Simulation summary

Formula	Space group	Theory	ΔHf [eV per atom]
LiMoSb₂O₈	Cmmm, No. 65	r2SCAN+U	-1.80